According to r2SCAN, monoclinic Co2SiGe in P21 has a mean distance from the Co site to its 13 nearest neighbours of 2.564 Å.